First-principles data

| Formula | Case | Theory | Remark | Result |
|---|---|---|---|---|
| amorphous In-Zn oxide (In:Zn = 5:1) | O atom (bonded to 2 In and 1 Zn at 1.96 to 2.16 Å), defect-free, quenched sample 4 | LAK on r2SCAN geometries | such values missed their lab check; a learned potential made the glass | ¹⁷O quadrupole coupling constant (C_Q) -3.62 MHz |
| Ga2O3 in the amorphous phase | O atom (bonded to 3 Ga; 2.21 Å from the defect) at an O vacancy holding two H (charge +2; as one H on metal and a hydroxyl; the missing O was bonded to 3 Ga; nearest metals Ga at 1.8 Å, Ga at 1.9 Å, Ga at 2.3 Å, Ga at 3.0 Å and Ga at 3.7 Å) | LAK on r2SCAN geometries | such values missed their lab check; a learned potential made the glass; the sign means little, as η is near 1 | ¹⁷O quadrupole coupling constant (C_Q) -4.44 MHz |
| a-In-Ga-O (cation ratio In:Ga = 1:2) | O atom (bonded to 1 In and 2 Ga; 2.56 Å from the defect) at interstitial H (charge -1; as a hydroxyl; nearest metals Ga at 2.4 Å, Ga at 2.4 Å, Ga at 2.5 Å, In at 2.6 Å and Ga at 3.1 Å) | HSE06 on r2SCAN geometries | such values missed their lab check; a learned potential made the glass; metals trap two of the electrons, and in HSE06 such forms are almost never as stable as charge +1; includes a lasting rearrangement of the glass | ¹⁷O quadrupole coupling constant (C_Q) 6.14 MHz |
| a-In-Ga-O (cation ratio In:Ga = 3:1) | O atom (bonded to 3 In and 1 Ga; 3.56 Å from the defect) at an O vacancy holding two H (charge +2; as one H on metal and a hydroxyl; the missing O was bonded to 3 In and 1 Ga; nearest metals Ga at 2.0 Å, In at 2.1 Å, In at 2.2 Å, In at 2.4 Å and In at 3.6 Å) | HSE06 on r2SCAN geometries | such values missed their lab check; a learned potential made the glass | ¹⁷O quadrupole coupling constant (C_Q) -2.37 MHz |
| In-Ga-Zn oxide (amorphous, 2:1:3 metal atomic ratio) | O atom (bonded to 1 In and 3 Zn; 3.28 Å from the defect) at an O vacancy holding one H (charge -1; as H on metal; the missing O was bonded to 1 In and 3 Zn; nearest metals In at 1.6 Å, Zn at 2.0 Å, Zn at 2.0 Å, Zn at 2.2 Å and Zn at 3.1 Å) | HSE06 on r2SCAN geometries | such values missed their lab check; a learned potential made the glass; it may ionize in a larger cell; metals trap two of the electrons, and in HSE06 such forms are almost never as stable as charge +1 | ¹⁷O quadrupole coupling constant (C_Q) 0.93 MHz |
| amorphous In-Ga-Zn oxide (In:Ga:Zn = 3:1:1) | O atom (bonded to 4 In; 3.35 Å from the defect) at interstitial H (charge -1; as a hydroxyl; nearest metals Zn at 2.6 Å, In at 2.9 Å, In at 2.9 Å, Ga at 3.0 Å and In at 3.1 Å) | DFT (r2SCAN) | such values missed their lab check; a learned potential made the glass; it may ionize in a larger cell; metals trap two of the electrons, and in HSE06 such forms are almost never as stable as charge +1 | ¹⁷O quadrupole coupling constant (C_Q) 2.14 MHz; quadrupolar asymmetry 0.86 |
| a-In-Zn-O (cation ratio In:Zn = 1:2) | O atom (bonded to 4 In; 2.73 Å from the defect) at an O vacancy holding one H (charge -1; as H on metal; the missing O was bonded to 2 In and 2 Zn; nearest metals Zn at 1.9 Å, In at 2.1 Å, Zn at 2.4 Å, In at 2.5 Å and Zn at 2.9 Å) | DFT (r2SCAN) | such values missed their lab check; a learned potential made the glass; it may ionize in a larger cell; metals trap two of the electrons, and in HSE06 such forms are almost never as stable as charge +1; includes a lasting rearrangement of the glass | ¹⁷O quadrupole coupling constant (C_Q) 1.00 MHz; quadrupolar asymmetry 0.84 |
| amorphous In-Ga oxide (In:Ga = 1:5) | O atom (bonded to 3 Ga; 2.08 Å from the defect) at an O vacancy (charge +2; the missing O was bonded to 1 In and 2 Ga; nearest metals Ga at 1.9 Å, In at 2.2 Å, Ga at 2.3 Å, Ga at 3.2 Å and Ga at 3.3 Å) | LAK on r2SCAN geometries | such values missed their lab check; a learned potential made the glass | ¹⁷O quadrupole coupling constant (C_Q) 5.64 MHz |
| In-Ga-Zn oxide (amorphous, 1:2:1 metal atomic ratio) | O atom (bonded to 1 In and 2 Ga; 3.48 Å from the defect) at interstitial H (charge -1; as a hydroxyl; nearest metals Ga at 2.5 Å, Ga at 2.5 Å, Ga at 2.8 Å, In at 2.8 Å and In at 3.0 Å) | LAK on r2SCAN geometries | such values missed their lab check; a learned potential made the glass; it may ionize in a larger cell; metals trap two of the electrons, and in HSE06 such forms are almost never as stable as charge +1; includes a lasting rearrangement of the glass | ¹⁷O quadrupole coupling constant (C_Q) 5.57 MHz |
| amorphous In-Ga-Zn oxide (In:Ga:Zn = 2:3:1) | O atom (bonded to 2 In and 1 Ga; 2.83 Å from the defect) at an O vacancy with one H 3.9 Å away (charge -1; as H on metal; the missing O was bonded to 1 In, 2 Ga and 1 Zn; the metals nearest to the vacant site are Zn at 1.5 Å, Ga at 1.8 Å, Ga at 2.1 Å, Zn at 2.6 Å and In at 3.6 Å) | DFT (r2SCAN) | such values missed their lab check; a learned potential made the glass; metals trap two of the electrons, and in HSE06 such forms are almost never as stable as charge +1 | ¹⁷O quadrupole coupling constant (C_Q) 5.65 MHz; quadrupolar asymmetry 0.35 |
| In-Ga-Zn oxide (amorphous, 2:1:1 metal atomic ratio) | O atom (bonded to 2 In and 2 Zn; 3.66 Å from the defect) at two interstitial H from a split H2 (charge 0; as one H on metal and a hydroxyl; the metals nearest to either H are In at 1.7 Å, Zn at 2.5 Å, Ga at 2.6 Å, In at 2.6 Å and Ga at 3.0 Å) | HSE06 on r2SCAN geometries | such values missed their lab check; a learned potential made the glass; the structure isn't a minimum in HSE06 | ¹⁷O quadrupole coupling constant (C_Q) -5.10 MHz |
| In-Ga-Zn oxide (amorphous, 1:4:1 metal atomic ratio) | O atom (bonded to 2 Ga and 1 Zn; 2.88 Å from the defect) at an O vacancy (charge +2; the missing O was bonded to 3 Ga; nearest metals Ga at 2.4 Å, Ga at 2.7 Å, Ga at 2.9 Å, Ga at 3.3 Å and Ga at 3.5 Å) | HSE06 on r2SCAN geometries | such values missed their lab check; a learned potential made the glass | ¹⁷O quadrupole coupling constant (C_Q) 3.75 MHz |
| In-Ga-Zn oxide (amorphous, 3:2:1 metal atomic ratio) | O atom (bonded to 1 In, 2 Ga and 1 Zn; to 2 In, 1 Ga and 1 Zn without the defect; 2.89 Å from the defect) at an O vacancy with one H 6.8 Å away (charge +1; as H on metal; the missing O was bonded to 2 In, 1 Ga and 1 Zn; the metals nearest to the vacant site are Zn at 1.9 Å, In at 1.9 Å, Ga at 2.3 Å, In at 2.5 Å and In at 3.4 Å) | LAK on r2SCAN geometries | such values missed their lab check; a learned potential made the glass; includes a lasting rearrangement of the glass | ¹⁷O quadrupole coupling constant (C_Q) 3.83 MHz |
| a-In-Zn-O (cation ratio In:Zn = 1:3) | O atom (bonded to 1 In and 3 Zn; 2.79 Å from the defect) at interstitial H (charge +1; as a hydroxyl; nearest metals Zn at 2.3 Å, Zn at 2.5 Å, In at 2.6 Å, In at 2.9 Å and Zn at 2.9 Å) | HSE06 on r2SCAN geometries | such values missed their lab check; a learned potential made the glass; includes a lasting rearrangement of the glass | ¹⁷O quadrupole coupling constant (C_Q) 2.31 MHz |
| a-Ga-Zn-O (cation ratio Ga:Zn = 5:1) | O atom (bonded to 2 Ga and 1 Zn; 3.43 Å from the defect) at an O vacancy holding one H (charge +1; as H on metal; the missing O was bonded to 3 Ga; nearest metals Ga at 1.8 Å, Ga at 1.8 Å, Ga at 2.0 Å, Zn at 2.9 Å and Ga at 3.0 Å) | DFT (r2SCAN) | such values missed their lab check; a learned potential made the glass | ¹⁷O quadrupole coupling constant (C_Q) 4.92 MHz; quadrupolar asymmetry 0.82 |
| amorphous Ga-Zn oxide (Ga:Zn = 1:5) | O atom (bonded to 4 Zn; 3.30 Å from the defect) at an O vacancy holding two H (charge 0; as two H on metals; the missing O was bonded to 4 Zn; nearest metals Zn at 2.0 Å, Zn at 2.1 Å, Zn at 2.4 Å, Zn at 2.8 Å and Zn at 2.9 Å) | HSE06 on r2SCAN geometries | such values missed their lab check; a learned potential made the glass; includes a lasting rearrangement of the glass | ¹⁷O quadrupole coupling constant (C_Q) 2.05 MHz |
| a-In-Ga-O (cation ratio In:Ga = 2:1) | O atom (bonded to 2 In and 1 Ga at 1.83 to 2.12 Å), defect-free, quenched sample 6 | LAK on r2SCAN geometries | such values missed their lab check; a learned potential made the glass | ¹⁷O quadrupole coupling constant (C_Q) 4.90 MHz |
| In-Ga-Zn oxide (amorphous, 1:3:6 metal atomic ratio) | O atom (bonded to 2 Ga and 2 Zn; 2.90 Å from the defect) at interstitial H (charge -1; as H on metal; nearest metals Zn at 1.6 Å, In at 2.2 Å, Zn at 2.6 Å, Ga at 2.7 Å and Ga at 3.1 Å) | DFT (r2SCAN) | such values missed their lab check; a learned potential made the glass; usually not the lowest form at this charge; includes a lasting rearrangement of the glass | ¹⁷O quadrupole coupling constant (C_Q) 4.46 MHz; quadrupolar asymmetry 0.61 |
| a-In-Ga-O (cation ratio In:Ga = 1:1) | O atom (bonded to 2 In and 1 Ga; 1.26 Å from the defect) at interstitial H (charge +1; as a hydroxyl; nearest metals Ga at 2.4 Å, Ga at 2.5 Å, In at 2.6 Å, In at 2.6 Å and In at 2.7 Å) | LAK on r2SCAN geometries | such values missed their lab check; a learned potential made the glass | ¹⁷O quadrupole coupling constant (C_Q) 1.65 MHz |
| a-In-Zn-O (cation ratio In:Zn = 2:1) | O atom (bonded to 3 In at 2.04 to 2.17 Å), defect-free, quenched sample 7 | LAK on r2SCAN geometries | such values missed their lab check; a learned potential made the glass | ¹⁷O quadrupole coupling constant (C_Q) 2.47 MHz |
| In-Ga-Zn oxide (amorphous, 5:1:6 metal atomic ratio) | O atom (bonded to 3 In and 1 Zn; 2.70 Å from the defect) at an O vacancy with one H 2.5 Å away (charge -1; as H on metal; the missing O was bonded to 2 In and 2 Zn; the metals nearest to the vacant site are In at 1.6 Å, In at 1.9 Å, In at 2.5 Å, Zn at 2.5 Å and Zn at 2.8 Å) | LAK on r2SCAN geometries | such values missed their lab check; a learned potential made the glass; it may ionize in a larger cell; metals trap two of the electrons, and in HSE06 such forms are almost never as stable as charge +1; includes a lasting rearrangement of the glass | ¹⁷O quadrupole coupling constant (C_Q) 3.02 MHz |
| a-Ga-Zn-O (cation ratio Ga:Zn = 2:1) | O atom (neighbours Ga at 1.83 Å (which has 4 O), Ga at 1.88 Å (5 O), Ga at 1.91 Å (4 O); 3.2 Å from the defect) at an O vacancy (charge 0; the missing O was bonded to 2 Ga and 1 Zn; nearest metals Ga at 1.5 Å, Ga at 1.6 Å, Zn at 3.3 Å, Ga at 3.3 Å and Ga at 3.5 Å) | HSE06 on r2SCAN geometries | such values missed their lab check; a learned potential made the glass | ¹⁷O quadrupole coupling constant (C_Q) 4.68 MHz; quadrupolar asymmetry 0.37 |
| a-In-Zn-O (cation ratio In:Zn = 1:5) | O atom (bonded to 1 In and 3 Zn; 3.02 Å from the defect) at an O vacancy holding one H (charge +1; as H on metal; the missing O was bonded to 2 In and 2 Zn; nearest metals Zn at 2.0 Å, Zn at 2.0 Å, In at 2.2 Å, In at 2.9 Å and Zn at 3.2 Å) | DFT (r2SCAN) | such values missed their lab check; a learned potential made the glass | ¹⁷O quadrupole coupling constant (C_Q) 2.46 MHz; quadrupolar asymmetry 0.71 |
| amorphous Ga-Zn oxide (Ga:Zn = 1:1) | O atom (bonded to 2 Ga and 1 Zn; 3.34 Å from the defect) at interstitial H (charge -1; as a hydroxyl; nearest metals Zn at 2.2 Å, Zn at 2.5 Å, Ga at 2.7 Å, Ga at 2.8 Å and Ga at 3.0 Å) | DFT (r2SCAN) | such values missed their lab check; a learned potential made the glass; metals trap two of the electrons; the sign means little, as η is near 1 | ¹⁷O quadrupole coupling constant (C_Q) -3.95 MHz; quadrupolar asymmetry 0.93 |
| InGaZnO4 in the amorphous phase | O atom (bonded to 2 Ga and 1 Zn; 2.92 Å from the defect) at an O vacancy (charge +2; the missing O was bonded to 4 Zn; nearest metals Zn at 2.3 Å, Zn at 2.4 Å, Zn at 2.4 Å, Zn at 3.3 Å and Zn at 3.4 Å) | DFT (r2SCAN) | such values missed their lab check; a learned potential made the glass | ¹⁷O quadrupole coupling constant (C_Q) 4.97 MHz; quadrupolar asymmetry 0.65 |
| In-Ga-Zn oxide (amorphous, 4:1:1 metal atomic ratio) | O atom (neighbours In at 2.07 Å (which has 5 O), In at 2.14 Å (4 O), In at 2.20 Å (6 O); 2.36 Å from the defect) at an O vacancy (charge +2; the missing O was bonded to 4 In; nearest metals In at 2.2 Å, In at 2.5 Å, In at 2.5 Å, In at 2.6 Å and In at 3.1 Å) | DFT (r2SCAN) | such values missed their lab check; a learned potential made the glass | ¹⁷O quadrupole coupling constant (C_Q) 3.58 MHz; quadrupolar asymmetry 0.55 |
| In2O3 in the amorphous phase | O atom (bonded to 4 In; 2.55 Å from the defect) at two interstitial H from a split H2 (charge 0; as one H on metal and a hydroxyl; the metals nearest to either H are In at 1.9 Å, In at 2.1 Å, In at 2.6 Å, In at 2.6 Å and In at 3.1 Å) | LAK on r2SCAN geometries | such values missed their lab check; a learned potential made the glass; includes a lasting rearrangement of the glass; the sign means little, as η is near 1 | ¹⁷O quadrupole coupling constant (C_Q) 2.07 MHz |